DFT results

tetragonal Gd1 Pd2 Si2 in I4/mmm by HSE06 => mean density of states in a window of roughly ±0.2 eV centred on EF 0.355 states/eV per atom, spin polarization P close to the Fermi level -5.77 %, largest atomic spin magnetic moment 7.098 μ_B
SrCa3Mg4 in P4/mmm by HISS => mean density of states in a window of roughly ±0.2 eV centred on EF 0.760 states/eV per atom
LaNiO2 in P4/mmm, at 5 GPa by HSE06 => mean density of states in a window of roughly ±0.2 eV centred on EF 0.068 states/eV per atom, spin polarization P close to the Fermi level 74.10 %, largest atomic spin magnetic moment 1.008 μ_B
tetragonal C1 Cu3 S4 in I-42m, uniaxial strain ε = -0.5% along [001] by HSE06 (remark: doubtful: the average over energy may be far from the value at the Fermi level itself, and can even change the other way) => mean density of states in a window of roughly ±0.2 eV centred on EF 0.559 states/eV per atom
Nb2V3Mo in R-3m, -2% biaxial strain in the (0001) plane by r2SCAN+SOC (remark: doubtful: the average over energy may be far from the value at the Fermi level itself, and can even change the other way) => mean density of states in a window of roughly ±0.2 eV centred on EF 0.650 states/eV per atom
tetragonal Ni3 Sn1 in I4/mmm by PBEsol => mean density of states in a window of roughly ±0.2 eV centred on EF 0.919 states/eV per atom, polycrystalline shear modulus in the Voigt-Reuss-Hill approximation 70.86 GPa, E_VRH 189.0 GPa, c11 258.1 GPa, c12 148.2 GPa, c13 160.8 GPa
orthorhombic B1 Pd3 Sr1 in Imma by HSE06 => mean density of states in a window of roughly ±0.2 eV centred on EF 0.223 states/eV per atom, polycrystalline shear modulus in the Voigt-Reuss-Hill approximation 34.08 GPa, E_VRH 90.45 GPa, Poisson's ratio (Voigt–Reuss–Hill average) 0.327, longitudinal wave velocity of the polycrystalline aggregate 4.180 km/s, vt (polycrystal) 2.119 km/s
Ti2GaC MAX phase in P63/mmc, uniaxial strain ε = +1.2% along [0001] by MS-PBEl => mean density of states in a window of roughly ±0.2 eV centred on EF 0.333 states/eV per atom, strain-induced change in total energy 1.583 meV atom⁻¹, tension-positive uniaxial stress 2.600 GPa
Co2Ni2AgAl5 in P2/m, at 4 GPa by optB88-vdW => mean density of states in a window of roughly ±0.2 eV centred on EF 0.486 states/eV per atom
SnSi4 in I41/amd, on the lattice of GeSi4 by PBEsol => mean density of states in a window of roughly ±0.2 eV centred on EF 0.039 states/eV per atom, polycrystalline shear modulus in the Voigt-Reuss-Hill approximation 44.86 GPa, E_VRH 119.3 GPa, c11 182.0 GPa, c12 77.26 GPa, c13 94.16 GPa
trigonal Co7 Fe2 in P-31m by OFR2 => mean density of states in a window of roughly ±0.2 eV centred on EF 0.864 states/eV per atom, spin polarization P close to the Fermi level -68.01 %, largest atomic spin magnetic moment 2.561 μ_B
orthorhombic Al1 As2 Ti5 Zr1 in Amm2, at the lattice parameters of Hf5ZrAlAs2 by rev-vdW-DF2 => mean density of states in a window of roughly ±0.2 eV centred on EF 0.550 states/eV per atom